DFT results

With HSE06 with spin–orbit coupling, we obtain for electrons in ScGe2TaO8 (I-4m2) a (S²σ/τ)_max at T = 300 K of 12 ×10¹⁰ W/(m K² s), a (S²σ/τ)_max at T = 600 K of 26 ×10¹⁰ W/(m K² s) and a (S²σ/τ)_max at T = 900 K of 33 ×10¹⁰ W/(m K² s).
Calculations on AgPS (Pnma) with r2SCAN with spin–orbit coupling (remark: The undoped crystal's own electrons and holes change the coefficient by 10 μV/K or more up to 10¹⁹ per cm³ at 600 K and up to 10²⁰ at 900 K, and the second set's often at heavier doping and lower temperature too. Those values, of which some even have their sign reversed, hang on the gap, and on giving electrons and holes the same relaxation time. r2SCAN usually makes a gap too narrow. HSE06 gives these bands a gap of 0.89 eV) yield an undoped conductivity σ divided by scattering time τ at 300 K of 0.0044 ×10¹⁸ per Ω m s, an undoped conductivity σ divided by scattering time τ at 600 K of 0.34 ×10¹⁸ per Ω m s and an undoped conductivity σ divided by scattering time τ at 900 K of 1.8 ×10¹⁸ per Ω m s.
Calculations on Ga5P3Se2S (Pmm2) with r2SCAN yield a calculated band gap of 1.8 eV.
With r2SCAN, we obtain for CuBSe2 (Pna21) (remark: signs depend on the cell's orientation) a linear electrooptic coefficient r13 (electronic only) of -0.39 pm/V, a linear electrooptic coefficient r33 (electronic only) of 0.79 pm/V, a linear electrooptic coefficient r51 (electronic only) of -0.38 pm/V, a linear electrooptic coefficient r42 (electronic only) of -0.15 pm/V and a linear electrooptic coefficient r23 (electronic only) of -0.17 pm/V.
With r2SCAN, we obtain for GaP3O9 (P21/c) an average on-site harmonic force constant for gallium of 295 N/m, an average on-site harmonic force constant for phosphorus of 1056 N/m and an average on-site harmonic force constant for oxygen of 411 N/m.
With r2SCAN with spin–orbit coupling, we obtain for RhF3 (rhodium(III) fluoride) (R-3c) (remark: The undoped crystal's own electrons and holes change the coefficient by 10 μV/K or more up to 10¹⁸ per cm³ at 900 K, and the second set's often at heavier doping and lower temperature too. Those values hang on the gap, and on giving electrons and holes the same relaxation time. r2SCAN usually makes a gap too narrow. HSE06 gives these bands a gap of 3.12 eV) an undoped conductivity σ divided by scattering time τ at 900 K of 0.0048 ×10¹⁸ per Ω m s.
Calculations on Ta4CN3 (Pm-3m) with r2SCAN (remark: has imaginary modes; without LO-TO splitting) yield an ω_max(Γ) of 585 cm⁻¹.
With HSE06 with spin–orbit coupling, we obtain for electron transport in SrHfSi3O9 (P-6c2) a thermopower at 300 K for a doping level of 1e+18 cm⁻³ of -406 μV K⁻¹, a thermopower at 300 K for a doping level of 1e+19 cm⁻³ of -214 μV K⁻¹ and a thermopower at 300 K for a doping level of 1e+20 cm⁻³ of -67 μV K⁻¹.
With r2SCAN with spin–orbit coupling, we obtain for p-type carriers in CaPt3O6 (Cmmm) (remark: The undoped crystal's own electrons and holes change the coefficient by 10 μV/K or more up to 10¹⁸ per cm³ at 300 K, up to 10²⁰ at 600 K and up to 10²⁰ at 900 K, and the second set's often at heavier doping and lower temperature too. Those values hang on the gap, and on giving electrons and holes the same relaxation time. r2SCAN usually makes a gap too narrow. HSE06 gives these bands a gap of 1.02 eV) a (S²σ/τ)_max at T = 300 K of 36 ×10¹⁰ W/(m K² s), a (S²σ/τ)_max at T = 600 K of 52 ×10¹⁰ W/(m K² s) and a (S²σ/τ)_max at T = 900 K of 58 ×10¹⁰ W/(m K² s).
Calculations on Na3SrB5O10 (P-1) with r2SCAN yield a Froehlich coupling parameter of the electron polaron of 3.94, a stabilisation energy of the electron polaron of 193 meV, a polaron mass for electrons of 1.4 m_e, a hole Fröhlich parameter αh of 14.4 and an average longitudinal optical (LO) phonon energy of 46 meV.
With r2SCAN with spin–orbit coupling, we obtain for p-type carriers in Cu2CdGeTe4 (I-42m) (remark: The undoped crystal's own electrons and holes change the coefficient by 10 μV/K or more up to 10¹⁹ per cm³ at 300 K, up to 10²⁰ at 600 K and up to 10²⁰ at 900 K, and the second set's often at heavier doping and lower temperature too. Those values, of which some even have their sign reversed, hang on the gap, and on giving electrons and holes the same relaxation time. r2SCAN usually makes a gap too narrow. HSE06 gives these bands a gap of 0.48 eV) a peak thermoelectric power factor per relaxation time at 300 K for a thermopower magnitude of 100 μV/K or more of 4.2 ×10¹⁰ W/(m K² s), a peak thermoelectric power factor per relaxation time at 600 K for a thermopower magnitude of 100 μV/K or more of 15 ×10¹⁰ W/(m K² s) and a peak thermoelectric power factor per relaxation time at 900 K for a thermopower magnitude of 100 μV/K or more of 35 ×10¹⁰ W/(m K² s).
With r2SCAN, we obtain for HfMoP (P-62m) a % change in a per 1% change in cell volume of 0.32 and a % change in c per 1% change in cell volume of 0.36.